compound & space group & method & bulk modulus [GPa] \\
\hline
MgTi₂W & P4/mmm & HISS & 109 \\